Computed values

Au(111) (clean surface), ordered monolayer of the phosphonic acid C12H11O3P (R-PO(OH)2 → RPO3H* + ½ H2, R = biphenyl-4-yl), 4.58 molecules/nm², 2 per cell by r2SCAN+rVV10 on rev-vdW-DF2 geometries (remark: this kind of calculation missed its lab check; such changes were mostly too negative; without the herringbone reconstruction) → ΔWF upon coating -1.29 eV
bare TiC(100), ordered monolayer of the phosphonic acid C8H19O3P (R-PO(OH)2 → RPO3H* + ½ H2, R = octyl), 3.06 molecules per nm², 2 per cell by optB88-vdW on rev-vdW-DF2 geometries (remark: this kind of calculation missed its lab check; such changes were mostly too negative; noisy by about 0.05 eV) → ΔWF upon coating -0.20 eV
Ni(111) (clean surface), ordered monolayer of the sulfonic acid C6H6O3S (R-SO3H → RSO3* + ½ H2, R = phenyl), 4.81 molecules/nm², 2 per cell by BEEF-vdW on rev-vdW-DF2 geometries (remark: this kind of calculation missed its lab check; such changes were mostly too negative) → ΔWF upon coating -2.57 eV
bare ZrN(100), ordered monolayer of the carboxylic acid C7H6O2 (R-COOH → RCOO* + ½ H2, R = phenyl), 3.82 molecules per nm², 2 per cell by BEEF-vdW on rev-vdW-DF2 geometries (remark: this kind of calculation missed its lab check; such changes were mostly too negative) → ΔWF upon coating 0.03 eV
H-terminated Si(110) (one H per surface Si atom), ordered monolayer of the alkene C12H7F17 (Si-H* + R-CH=CH2 → Si-CH2CH2R*, R = 1H,1H,2H,2H-perfluorodecyl), 2.39 molecules/nm², 1 per cell by optB88-vdW on rev-vdW-DF2 geometries (remark: this kind of calculation missed its lab check; such changes were mostly too negative) → ΔΦ (vacuum level shift, no band bending) -0.24 eV
Ta(110) (clean surface), ordered monolayer of the alkyne C20H38 (R-C≡CH → RCC* + ½ H2, R = octadecyl), 5.21 molecules/nm², 2 per cell by r2SCAN+rVV10 on rev-vdW-DF2 geometries (remark: this kind of calculation missed its lab check; such changes were mostly too negative) → ΔWF upon coating -1.05 eV
bare Rh(111), ordered monolayer of the alcohol C4H10O (R-OH → RO* + ½ H2, R = butyl), 4.02 molecules per nm², 1 per cell by BEEF-vdW on rev-vdW-DF2 geometries (remark: this kind of calculation missed its lab check; such changes were mostly too negative) → ΔWF upon coating -1.86 eV
clean wurtzite ZnO(10-10), ordered monolayer of the alcohol C12H26O (R-OH → RO* + H*, R = dodecyl, H* on a surface anion), 2.98 molecules/nm², 1 per cell by BEEF-vdW on rev-vdW-DF2 geometries (remark: this kind of calculation missed its lab check; such changes were mostly too negative) → ΔΦ (vacuum level shift, no band bending) -0.67 eV
bare tetragonal SrTiO3(001), SrO-ended, ordered monolayer of the amine C8H19N (R-NH2 → RNH2*, R = octyl), 3.3 molecules/nm², 1 per cell by BEEF-vdW on rev-vdW-DF2 geometries (remark: this kind of calculation missed its lab check; such changes were mostly too negative) → ΔΦ (vacuum level shift, no band bending) 0.20 eV
bare anatase TiO2(101), ordered monolayer of the thiol C7H8S (R-SH → RS* + H*, R = benzyl, H* on a surface anion), 3.45 molecules per nm², 2 per cell by optB88-vdW on rev-vdW-DF2 geometries (remark: this kind of calculation missed its lab check; such changes were mostly too negative; protons moved, so the layer isn't quite the equation's product) → ΔΦ (vacuum level shift, no band bending) -1.50 eV
Pt(111) (clean surface), ordered monolayer of the carboxylic acid C12H22O2 (R-COOH → RCOO* + ½ H2, R = undec-10-enyl), 5 molecules/nm², 1 per cell by BEEF-vdW on rev-vdW-DF2 geometries (remark: this kind of calculation missed its lab check; such changes were mostly too negative) → ΔWF upon coating -1.59 eV
Al(111) (clean surface), ordered monolayer of the carboxylic acid C12H24O2 (R-COOH → RCOO* + ½ H2, R = undecyl), 4.15 molecules/nm², 2 per cell by r2SCAN+rVV10 on rev-vdW-DF2 geometries (remark: this kind of calculation missed its lab check; such changes were mostly too negative; a thicker slab binds a little more weakly) → ΔWF upon coating -1.59 eV
bare rutile GeO2(110), ordered monolayer of the alcohol C8H18O (R-OH → RO* + H*, R = octyl, H* on a surface anion), 2.8 molecules per nm², 1 per cell by optB88-vdW on rev-vdW-DF2 geometries (remark: this kind of calculation missed its lab check; sensitive to the slab's thickness; such changes were mostly too negative) → ΔΦ (vacuum level shift, no band bending) -1.65 eV
unfunctionalized AlN(10-10), ordered monolayer of the phosphonic acid C6H7O3P (R-PO(OH)2 → RPO3H* + H*, R = phenyl, H* on a surface anion), 4.32 molecules/nm², 2 per cell by rev-vdW-DF2 (remark: this kind of calculation missed its lab check; such changes were mostly too negative; protons moved, so the layer isn't quite the equation's product; the molecules pull a cation off the surface, and may etch it) → ΔΦ (vacuum level shift, no band bending) -0.32 eV
bare RuO2(110), ordered monolayer of the phosphonic acid C6H7O3P (R-PO(OH)2 → RPO3H* + H*, R = phenyl, H* on a surface anion), 5.1 molecules per nm², 2 per cell by optB88-vdW on rev-vdW-DF2 geometries (remark: this kind of calculation missed its lab check; r2SCAN+rVV10's magnetism here may be an artefact; such changes were mostly too negative; noisy by about 0.05 eV; not every molecule is bonded to the surface; protons moved, so the layer isn't quite the equation's product; without spin, though the layer may be magnetic) → ΔWF upon coating -1.20 eV
Cu(100) (clean surface), ordered monolayer of the carboxylic acid C13H10O2 (R-COOH → RCOO* + ½ H2, R = biphenyl-4-yl), 4.51 molecules/nm², 2 per cell by rev-vdW-DF2 (remark: this kind of calculation missed its lab check; such changes were mostly too negative) → ΔWF upon coating -1.45 eV
bare MgO(100), ordered monolayer of the thiol C8H18S (R-SH → RS* + H*, R = octyl, H* on a surface anion), 4.55 molecules per nm², 2 per cell by r2SCAN+rVV10 on rev-vdW-DF2 geometries (remark: this kind of calculation missed its lab check; such changes were mostly too negative; protons moved, so the layer isn't quite the equation's product) → ΔΦ (vacuum level shift, no band bending) 0.74 eV
Ir(111) (clean surface), ordered monolayer of the carboxylic acid C12H24O2 (R-COOH → RCOO* + ½ H2, R = undecyl), 5.24 molecules/nm², 1 per cell by BEEF-vdW on rev-vdW-DF2 geometries (remark: this kind of calculation missed its lab check; such changes were mostly too negative) → ΔWF upon coating -2.11 eV
uncoated beta-Mo2N(001), ordered monolayer of the thiol C18H38S (R-SH → RS* + ½ H2, R = octadecyl), 3.69 molecules/nm², 2 per cell by r2SCAN+rVV10 on rev-vdW-DF2 geometries (remark: this kind of calculation missed its lab check; r2SCAN+rVV10's magnetism here may be an artefact; such changes were mostly too negative) → ΔWF upon coating -0.85 eV
pristine m-WO3(001), ordered monolayer of the carboxylic acid C12H25NO2 (R-COOH → RCOO* + H*, R = 11-aminoundecyl, H* on a surface anion), 3.69 molecules/nm², 2 per cell by rev-vdW-DF2 (remark: this kind of calculation missed its lab check; such changes were mostly too negative; protons moved, so the layer isn't quite the equation's product) → ΔΦ (vacuum level shift, no band bending) -1.82 eV
unfunctionalized NiAl(110), ordered monolayer of the phosphonic acid C4H11O3P (R-PO(OH)2 → RPO3* + H2, R = butyl), 3.46 molecules/nm², 2 per cell by r2SCAN+rVV10 on rev-vdW-DF2 geometries (remark: this kind of calculation missed its lab check; such changes were mostly too negative; the molecules pull a cation off the surface, and may etch it) → ΔWF upon coating -1.85 eV
bare rutile SnO2(110), ordered monolayer of the thiol C11H25NS (R-SH → RS* + H*, R = 11-aminoundecyl, H* on a surface anion), 4.66 molecules per nm², 2 per cell by optB88-vdW on rev-vdW-DF2 geometries (remark: this kind of calculation missed its lab check; sensitive to the slab's thickness; such changes were mostly too negative; may be far off, as the layer closes the slab's gap) → ΔΦ (vacuum level shift, no band bending) -2.78 eV
pristine α-Al2O3(0001), ordered monolayer of the carboxylic acid C8H8O2 (R-COOH → RCOO* + H*, R = benzyl, H* on a surface anion), 5.11 molecules/nm², 2 per cell by optB88-vdW on rev-vdW-DF2 geometries (remark: this kind of calculation missed its lab check; such changes were mostly too negative; includes a rearrangement of the surface) → ΔΦ (vacuum level shift, no band bending) -0.82 eV
OH-terminated 4H-SiC(0001), one OH per outermost Si atom, ordered monolayer of the silanetriol C12H25F3O3Si (O-H* + R-Si(OH)3 → O-Si(OH)2R* + H2O, R = 12,12,12-trifluorododecyl), 4.88 molecules/nm², 2 per cell by BEEF-vdW on rev-vdW-DF2 geometries (remark: this kind of calculation missed its lab check; on the hexagonally stacked one of this polytype's two terraces; such changes were mostly too negative; the silanes aren't cross-linked; the uncoated slab has two close forms, which differ in work function) → ΔΦ (vacuum level shift, no band bending) 2.67 eV
W(110) (clean surface), ordered monolayer of the carboxylic acid C8H8O2 (R-COOH → RCOO* + ½ H2, R = benzyl), 4.04 molecules/nm², 2 per cell by BEEF-vdW on rev-vdW-DF2 geometries (remark: this kind of calculation missed its lab check; such changes were mostly too negative) → ΔWF upon coating -1.72 eV
pristine Ta-terminated θ-TaN (0001) surface, ordered monolayer of the carboxylic acid C7H6O2 (R-COOH → RCOO* + ½ H2, R = phenyl), 4.48 molecules/nm², 2 per cell by rev-vdW-DF2 (remark: this kind of calculation missed its lab check; such changes were mostly too negative; a carboxylate has bent over, and binds through its carbon too; a packing with broken molecules is lower, so the layer may not last) → ΔWF upon coating -1.67 eV
bare CoSi2(111), ending in a Si-Co-Si trilayer, ordered monolayer of the amine C12H27N (R-NH2 → RNH2*, R = dodecyl), 4.1 molecules per nm², 2 per cell by rev-vdW-DF2 (remark: this kind of calculation missed its lab check; such changes were mostly too negative; not every molecule is bonded to the surface) → ΔWF upon coating -2.39 eV
bare Ru(0001), ordered monolayer of the carboxylic acid C7H5F9O2 (R-COOH → RCOO* + ½ H2, R = 1H,1H,2H,2H-perfluorohexyl), 2.27 molecules per nm², 1 per cell by rev-vdW-DF2 (remark: this kind of calculation missed its lab check; such changes were mostly too negative) → ΔWF upon coating -0.74 eV
bare GaN(10-10), ordered monolayer of the thiol C11H24OS (R-SH → RS* + H*, R = 11-hydroxyundecyl, H* on a surface anion), 4.06 molecules per nm², 2 per cell by rev-vdW-DF2 (remark: this kind of calculation missed its lab check; such changes were mostly too negative) → ΔΦ (vacuum level shift, no band bending) -0.99 eV
unfunctionalized RuAl(110), ordered monolayer of the carboxylic acid C11H5F17O2 (R-COOH → RCOO* + ½ H2, R = 1H,1H,2H,2H-perfluorodecyl), 2.28 molecules/nm², 2 per cell by rev-vdW-DF2 (remark: this kind of calculation missed its lab check; r2SCAN+rVV10's magnetism here may be an artefact; such changes were mostly too negative) → ΔWF upon coating -0.45 eV
bare TiN(100), ordered monolayer of the sulfonic acid C18H38O3S (R-SO3H → RSO3* + ½ H2, R = octadecyl), 3.2 molecules per nm², 2 per cell by BEEF-vdW on rev-vdW-DF2 geometries (remark: this kind of calculation missed its lab check; such changes were mostly too negative) → ΔWF upon coating 0.66 eV
bare Mo(110), ordered monolayer of the thiol C11H25NS (R-SH → RS* + ½ H2, R = 11-aminoundecyl), 4.77 molecules per nm², 1 per cell by BEEF-vdW on rev-vdW-DF2 geometries (remark: this kind of calculation missed its lab check; such changes were mostly too negative) → ΔWF upon coating -2.01 eV